SCAN0 run on Bi4As4Se8TeS3 [Pm] (remark: doubtful: it includes the strain energy of another functional's geometry) finished: energy of mixing from BiAsSe2Te and BiAsSe2S in the R-3m structure = 0.861 meV/atom